Calculated properties

According to r²SCAN, cubic TlZnF₃ in Pm3̄m, #221 has a shear modulus of elasticity of 35 GPa and an E of 92 GPa. According to r²SCAN, orthorhombic perovskite CaVO₃ has a net spin moment of 0.20 μB per atom. At the spin-polarised G0W0@r2SCAN level, orthorhombic LaFeO₃ in Pnma, #62 (start: r²SCAN) shows a r²SCAN-based G₀W₀ offset of the lowest unoccupied d level above the conduction band edge of 0.00 eV. According to r²SCAN, BaAlF5 in P212121 has a shear modulus of elasticity of 28 GPa and an E of 70 GPa.